Within HSE06 hybrid DFT, Sc₂GeO₅ (C2/c) is found to have a computed minimum direct band gap of 6.11 eV.
Cd₅TeS₄ (132) (I-4) was studied in r2SCAN+rVV10, where its E_surf equals 0.52 J m⁻².
gadolinium titanium oxide (Gd₂TiO₅) (Pnma) (temperature: 300, mass of: Gd, mass: 47.9) was studied in Boltzmann equation in r2SCAN+U, with Gd's mass set to 47.9, where its mean phonon Γ/ω at 300 K (r2SCAN+U BTE, atomic mass of one species altered) equals 1.62 %, its relative coherence contribution to the lattice thermal conductivity at 300 K (BTE, r2SCAN+U, mass of one element modified) equals 7.82 %, its 4ph share of the total scattering rate of heat-carrying phonons at 300 K (r2SCAN+U phonon BTE, mass substitution on one element) equals 3.6 % and its Λ_50 at 300 K (phonon BTE, r2SCAN+U, mass of one element changed) equals 42.8 nm.
Within HSE06 hybrid DFT, Sc3GaO6 (R-3) (temperature: 300) is found to have a HSE06 lattice thermal conductivity κ_lat in the c direction at 300 K from the phonon Boltzmann equation of 11.68 W/m-K.